Calculated properties

Within r2SCAN+D3(BJ), tetragonal ordered AlP₀.₅Sb₀.₅ in No. 123 (at 1.5 GPa) is found to have a cell volume per atom of 19.3 Å³ per atom.
monoclinic Ga₃NPAs in No. 8 was studied in DFT (PBEsol), where its cell volume per atom equals 17.5 Å³ per atom.
hexagonal ScPbPBr₂ in No. 187 (at 3 GPa) was studied in HSEsol, where its computed bandgap energy equals 1.22 eV.
Within DFT (PBE), GaAl3O6 in Cm (-1% uniaxial strain along [100]) is found to have an a of 11.97 Å, a length of lattice vector b of 2.992 Å, a c of 5.740 Å, a ρ of 4.101 g cm⁻³, a mean NN distance of 1.812 Å and a min. O–1NN distance of 1.773 Å.
Within DFT (PBEsol), tetragonal ordered ZnS₀.₅Se₀.₅ in No. 115 is found to have a ρ of 4.840 g cm⁻³, a mean NN distance of 2.359 Å, an a of 3.886 Å, a c of 5.493 Å and a shortest Zn nearest-neighbor distance of 2.338 Å.
Eu3Pd3Bi4 in I-43d was studied in PBE+U, where its heat of formation equals -0.63 eV atom⁻¹.
rhombohedral SnGeBi₂Te₅ in No. 160 was studied in DFT-LDA (remark: doubtful: the gap is so narrow that the bands may be inverted), where its conduction-band effective mass equals 0.17 m_e.
Within DFT (PBE), HfV3S4O4 in Cmmm (on the lattice of HfW3S4O4) is found to have a magnetization M of 0.24 μ_B/atom.
Within PBE0, HfZrTi2O8 in Cm is found to have a computed min. direct gap of 5.322 eV.
trigonal magnesium silicon nitride (MgSiN₂) in No. 156 was studied in MACE-MPA-0 (machine-learned potential), where its minimum optical phonon frequency ω_min at the Γ point (imaginary modes negative) equals 174.6 cm⁻¹.
Within DFT-LDA, AuCuO in Cmme (at 1.5 GPa) (remark: doubtful) is found to have an a of 6.004 Å, a length of lattice vector b of 6.882 Å, a c of 4.112 Å and a longest O–X distance (X = first-shell neighbor) of 2.017 Å.
Na3V6N11 in P4bm (-1% uniaxial strain along [100]) was studied in r2SCAN+D3(BJ), where its cell volume per atom equals 13.5 Å³ per atom.
Within DFT (PBE), rhombohedral Li₂TiWO₆ in No. 146 (+2.4% uniaxial strain along [0001], other dimensions held) is found to have a strain-induced change in total energy of 3.602 meV/atom and an axial stress under uniaxial loading (tensile positive) of 4.923 GPa.
Within TASK, rhombohedral ordered LiCl₀.₅Br₀.₅ in No. 166 is found to have a computed bandgap energy of 8.05 eV.
Within MACE-MPA-0 (machine-learned potential), hexagonal YOs₃AlSi in No. 194 (remark: without LO-TO splitting) is found to have a highest optical phonon frequency at Γ of 359 cm⁻¹.
Within PET-MAD-S 1.6 (machine-learned potential), trigonal Zn₆S₄SeTe in No. 156 is found to have a heat of formation of -0.88 eV atom⁻¹.
rock-salt CaSe in Fm-3m was studied in DFT (PBEsol), where its computed min. direct gap equals 2.918 eV. In experiments on CaSe (Fm-3m), the smallest direct gap is 4.9 eV (NaCl type, single crystal, 2 K, direct gap at X point).
orthorhombic Al₃B₅N₈ in No. 38 was studied in r2SCAN+rVV10, where its heat of formation equals -1.06 eV atom⁻¹.
Within MACE-MPA-0 (machine-learned potential), monoclinic Ti₃MoSi₄ in No. 6 is found to have a heat of formation of -0.66 eV atom⁻¹.
orthorhombic CoNiGe₂ in No. 26 (on the lattice of PdNiGe2) was studied in DFT (PBE), where its density of states within about 0.2 eV of the Fermi energy equals 0.430 states/eV per atom.
orthorhombic GaB₂As₃ in No. 44 was studied in DFT (PBE), where its cell volume per atom equals 16.8 Å³ per atom.
Within r2SCAN meta-GGA, rhombohedral HfZr₃C₃N in No. 160 (+2.4% biaxial strain in the (0001) plane) is found to have a perpendicular strain ε_⊥ along the (0001) normal of -1.168 %.
HfZrO4 in P-4m2 (+3.6% shear strain between [001] and [110]) was studied in GW (G0W0 from PBE), where its computed min. direct gap equals 6.031 eV.
Within DFT-LDA, monoclinic PtSSe in No. 12 (-1.6% biaxial strain in the (001) plane) is found to have a computed bandgap energy of 0.00 eV.
Within DFT (PBEsol), RuCo2NiSi8 in C2/m (-0.5% biaxial strain in the (010) plane) (remark: doubtful: the average over energy may be far from the value at the Fermi level itself, and can even change the other way) is found to have a density of states within about 0.4 eV of the Fermi energy of 0.369 states/eV per atom.
trigonal Mn₂PCl in No. 156 (spins ferromagnetic) was studied in TPSS, where its magnetization M equals 1.71 μ_B/atom.
MgNiO2 in P-3m1 was studied in revPBE, where its magnetization M equals 0.50 μ_B/atom.
Within DFT (PBEsol), hexagonal IrCoGe in No. 194 (at 6 GPa) is found to have a density of states within about 0.2 eV of the Fermi energy of 0.672 states/eV per atom.
rhombohedral YLu₂ScO₆ in No. 146 (-1% biaxial strain in the (11-20) plane) was studied in DFT (PBEsol), where its cell volume per atom equals 13.8 Å³ per atom.
Within DFT (PBE), a free-standing 2D crystal of ordered W₀.₅Mo₀.₅O₃ is found to have a conduction-band effective mass of 0.54 m_e.
monoclinic CSi₂O₆ in No. 5 was studied in mBJ, where its harmonic average of the effective mass of holes over crystal directions equals 3.140 m_e.
Within optB86b-vdW, ZrTaSiGe in Pmm2 is found to have a density of states within about 0.2 eV of the Fermi energy of 0.438 states/eV per atom.